{"compound": "Ni", "method": "DFT (PBEsol)", "B_0 [GPa]": 232, "experiment": "bulk modulus 190 GPa (polycrystal, 300 K)"}
{"compound": "CaFe4Sb12 skutterudite", "system": "on the lattice of SrFe4Sb12", "method": "RPBE", "remark": "doubtful", "average DOS within approximately ±0.4 eV of the Fermi level [states/eV per atom]": 0.516, "spin polarisation of the electronic states near the Fermi level [%]": -68.72}
{"compound": "tetragonal Te3MoO12", "space_group": "P4", "system": "on the lattice of W3MoO12", "method": "DFT (PBEsol)", "mean NN distance [Å]": 1.893, "mean Te-site bond distance (CN = 5) [Å]": 1.922}
{"compound": "ferroelectric LiTaO3", "method": "PBE0@PBE", "computed E_g (direct) [eV]": 6.280, "experiment": "smallest direct gap 4.9 eV (298 K)"}